First-principles data

La2Ni3Pd2Au2 (Fmm2) | DFT-PBEsol (remark: doubtful: the cell and its end members may not have kept one structure) | ΔH_mix relative to La2Ni3Pd4 (Fmmm) and La2Ni3Au4 (Fmmm) -20.29 meV atom⁻¹
La2Ni3PdAu3 (Cm, no. 8) | WC (remark: doubtful: it includes the strain energy of another functional's geometry) | ΔH_mix relative to La2Ni3Pd4 (Fmmm) and La2Ni3Au4 (Fmmm) -8.948 meV atom⁻¹